Simulation summary

## Ir(111) slab with a p(2×2) array of O adatoms in threefold fcc positions (¼ monolayer), O atom (bonded to H and O, and to Ir of the surface; donating an H bond to O) of intact adsorbed H2O2, adsorbate coverage of 0.98 per nm²
RPBE ΔSCF on r²SCAN+rVV10 geometries results
remark: at best metastable, as a reacted form is lower
core-level O 1s binding energy (from the Fermi level, calibrated to one measured line): 533.14 eV

## amorphous Si₃N₄ with areal densities of 4.3 × 10¹⁴ NH₂/cm² and 4.3 × 10¹⁴ NH/cm², O atom (bonded to C and Hf; accepting an H bond from N; one of 3 alike) of intact adsorbed Hf(OMe)4, adsorbate coverage of 0.86 per nm²
PBEsol ΔSCF on r²SCAN+rVV10 geometries results
remark: its lab check passed, but had no case like this; one small patch, and a learned potential made the glass; the surface is metastable, as it has a lower form
core-level O 1s binding energy (from the vacuum level of the adsorbate-free surface, calibrated to one measured line): 535.59 eV

## hydroxylated α-cristobalite SiO₂(101) (single silanols, 4.9 OH/nm²), surface O atom (bonded to H and Si, and to Ru of the adsorbate; 0.3 Å below the adsorbate-free surface's top heavy atom) beside the adsorbed product of the step O-Ru(C5H5)* + H2 → O-RuH* + CpH (earlier: RuCp2 binds at O-H and loses Cp as CpH), adsorbate coverage of 0.61 per nm²
HSE06 ΔSCF on r²SCAN+rVV10 geometries results
remark: its lab check passed, but had no case like this; the product may have lower forms
core-level O 1s binding energy (from the vacuum level of the adsorbate-free surface, calibrated to one measured line): 539.48 eV
core-level O 1s binding-energy shift (relative to the substrate's own line): 1.53 eV

## amorphous HfO2 with 6.7 OH per nm², surface O atom (bonded to Hf, and to C of the adsorbate; accepting an H bond from O; 1.7 Å below the adsorbate-free surface's top heavy atom) beside intact adsorbed CF3COOH, coverage 0.84 per nm²
r²SCAN ΔSCF on r²SCAN+rVV10 geometries results
remark: its lab check passed, but had no case like this; one small patch, and a learned potential made the glass; at best metastable, as a reacted form is lower; a bond of the surface opens
core-level O 1s binding energy (from the vacuum level of the adsorbate-free surface, calibrated to one measured line): 536.12 eV
core-level O 1s binding-energy shift (relative to the substrate's own line): 1.77 eV
initial-state part of the O 1s shift (relative to the substrate's own line): 0.94 eV
final-state (screening) part of the O 1s shift (relative to the substrate's own line): 0.83 eV

## bare amorphous InGaZnO4, surface O atom (bonded to Ga, Zn and In, and to Hf of the adsorbate; 1.7 Å below the adsorbate-free surface's top heavy atom) beside intact adsorbed Hf(NMe2)4, coverage 0.86 per nm²
r²SCAN ΔSCF on r²SCAN+rVV10 geometries results
remark: its lab check passed, but had no case like this; one small patch, and a learned potential made the glass; partly dissociated, with a bond stretched by over 18%
core-level O 1s binding energy (from the vacuum level of the adsorbate-free surface, calibrated to one measured line): 536.00 eV
core-level O 1s binding-energy shift (relative to the substrate's own line): -0.04 eV
initial-state part of the O 1s shift (relative to the substrate's own line): 0.09 eV
final-state (screening) part of the O 1s shift (relative to the substrate's own line): -0.13 eV

## amorphous Al2O3 with 7.2 OH per nm², surface O atom (bonded to H and 2 Al; donating an H bond to O; 2.5 Å below the adsorbate-free surface's top heavy atom) beside intact adsorbed AlMe3, coverage 0.90 per nm²
r²SCAN ΔSCF on r²SCAN+rVV10 geometries results
remark: its lab check passed, but had no case like this; one small patch, and a learned potential made the glass; the surface is metastable, as it has a lower form; at best metastable, as a reacted form is lower; a bond of the surface opens
core-level O 1s binding energy (from the vacuum level of the adsorbate-free surface, calibrated to one measured line): 537.98 eV
core-level O 1s binding-energy shift (relative to the substrate's own line): 1.95 eV
initial-state part of the O 1s shift (relative to the substrate's own line): 1.39 eV
final-state (screening) part of the O 1s shift (relative to the substrate's own line): 0.56 eV

## bare Si(100) in the p(2×2) buckled-dimer reconstruction, O atom (in CHO2; bonded to C) of reacted HCOOH (split into CHO2 (on Si) and H (on Si)), adsorbate coverage of 0.85 per nm²
HSE06 ΔSCF on r²SCAN+rVV10 geometries results
remark: other products may be lower; less sure, as electrons probably drifted into a level that the hole pulls down
core-level O 1s binding energy (from the vacuum level of the adsorbate-free surface, calibrated to one measured line): 536.86 eV

## hydroxylated monoclinic ZrO₂ (1̄11) facet with 4.5 μ-OH groups per nm², O atom (bonded to H and C, and to Zr of the surface; donating an H bond to O) of intact adsorbed iPrOH, adsorbate coverage of 0.75 per nm²
r²SCAN ΔSCF on r²SCAN+rVV10 geometries results
remark: its lab check passed, but had no case like this; a bond of the surface opens
core-level O 1s binding energy (from the vacuum level of the adsorbate-free surface, calibrated to one measured line): 537.05 eV
core-level O 1s binding-energy shift (relative to the substrate's own line): 2.39 eV
initial-state part of the O 1s shift (relative to the substrate's own line): 1.27 eV
final-state (screening) part of the O 1s shift (relative to the substrate's own line): 1.12 eV

## Ti₃AlC(001)/amorphous HfO₂/Ti₃AlC(001), O atom (bonded to 2 Hf at 2.00 to 2.05 Å and 1 Ti at 2.02 Å; 2.0 Å into the amorphous HfO2 from the electrode's outer plane) in a stack
PBEsol ΔSCF on r²SCAN geometries results
remark: atoms' shifts narrowly missed their lab check; one small model of the interface; the stack's own moments are left out; the oxide's binding energies are probably too high
core-level O 1s binding energy (from the Fermi level, calibrated to one measured line): 530.95 eV

## Ru(0001)-p(2×2)-O (θ = 1/4, hcp sites), O atom (bonded to Mo, and to Ru of the surface) of intact adsorbed MoOCl4, adsorbate coverage of 0.99 per nm²
PBEsol ΔSCF on r²SCAN+rVV10 geometries results
remark: its lab check passed, but had no case like this; at best metastable, as a reacted form is lower
core-level O 1s binding energy (from the Fermi level, calibrated to one measured line): 530.54 eV

## (0001) face of wurtzite-structure ZnO after hydroxylation, carrying 5.6 OH bridges per nm², surface O atom (bonded to 2 H and Zn; donating 2 H bonds to O; 0.6 Å above the adsorbate-free surface's top heavy atom) beside intact adsorbed MoO2Cl2, adsorbate coverage of 0.92 per nm²
r²SCAN ΔSCF on r²SCAN+rVV10 geometries results
remark: its lab check passed, but had no case like this; the slab has an unscreened polarization field; partly dissociated, with a bond stretched by over 18%; the slab's own field lowers the top's lines by roughly 0.2 eV against the substrate's; a bond of the surface opens
core-level O 1s binding energy (from the vacuum level of the adsorbate-free surface, calibrated to one measured line): 536.09 eV
core-level O 1s binding-energy shift (relative to the substrate's own line): 2.81 eV
initial-state part of the O 1s shift (relative to the substrate's own line): 1.00 eV

## TiN(001)/monoclinic ZrO₂(010)/TiN(001) capacitor with excess oxygen (5.5 atoms/nm²), O atom (bonded to 1 Ti at 1.78 Å and 1 Zr at 2.04 Å with an angle of 149°; 2.0 Å from the defect's centre; 2.0 Å into the monoclinic ZrO2(010) from the electrode's outer plane) at a Ti vacancy (in the electrode's outer plane) in a stack
r²SCAN ΔSCF results
remark: atoms' shifts narrowly missed their lab check; one small model of the interface; includes a wider rearrangement of the stack; atoms move off their sites; the oxide's binding energies are probably too high
core-level O 1s binding energy (from the Fermi level, calibrated to one measured line): 530.20 eV

## bare MgO(100), surface O atom (bonded to 5 Mg, and to Ga of the adsorbate; 0.2 Å above the adsorbate-free surface's top heavy atom) beside intact adsorbed GaMe3, coverage 0.71 per nm²
r²SCAN ΔSCF on r²SCAN+rVV10 geometries results
remark: its lab check passed, but had no case like this
core-level O 1s binding energy (from the vacuum level of the adsorbate-free surface, calibrated to one measured line): 534.43 eV
core-level O 1s binding-energy shift (relative to the substrate's own line): 0.56 eV
initial-state part of the O 1s shift (relative to the substrate's own line): 0.90 eV
final-state (screening) part of the O 1s shift (relative to the substrate's own line): -0.34 eV

## bare Ge(100) in the p(2×2) buckled-dimer reconstruction, O atom (bonded to H and C, and to Ge of the surface) of intact adsorbed iPrOH, adsorbate coverage of 0.78 per nm²
HSE06 ΔSCF on r²SCAN+rVV10 geometries results
core-level O 1s binding energy (from the vacuum level of the adsorbate-free surface, calibrated to one measured line): 538.37 eV

## bare TiN(100) surface, O atom (bonded to C, and to Ti of the surface) of intact adsorbed acetone, adsorbate coverage of 0.86 per nm²
r²SCAN ΔSCF on r²SCAN+rVV10 geometries results
remark: its lab check passed, but had no case like this
core-level O 1s binding energy (from the Fermi level, calibrated to one measured line): 530.47 eV

## bare RuAl(110) surface, O atom (bonded to C and Al, and to Al of the surface) of intact adsorbed AlMe2(OiPr), adsorbate coverage of 1.00 per nm²
PBEsol ΔSCF on r²SCAN+rVV10 geometries results
remark: its lab check passed, but had no case like this; at best metastable, as a reacted form is lower
core-level O 1s binding energy (from the Fermi level, calibrated to one measured line): 531.66 eV

## gaseous bis(1-dimethylamino-2-methyl-2-propoxo)germanium (Ge(dmamp)2), O atom (bonded to C and Ge; O-C 1.41 Å, O-Ge 1.88 Å), isolated gas-phase molecule
HSE06 ΔSCF on r²SCAN+rVV10 geometries results
core-level O 1s binding energy (from the vacuum level, calibrated to one measured line): 535.52 eV
core-level O 1s binding-energy shift (relative to O bonded to 2 H in gaseous H2O): -4.38 eV

## (100) surface of Si₀.₅Ge₀.₅ with each dimer capped by OH at silicon and H at germanium, the groups alternating sides along the row, O atom (in O2; bonded to O, and to Si of the surface; one of 2 alike) of reacted O2 (inserted into a surface Si-Si bond), adsorbate coverage of 0.82 per nm²
HSE06 ΔSCF on r²SCAN+rVV10 geometries results
remark: one random arrangement of the alloy; other products may be lower; less sure, as electrons probably drifted into a level that the hole pulls down
core-level O 1s binding energy (from the vacuum level of the adsorbate-free surface, calibrated to one measured line): 536.26 eV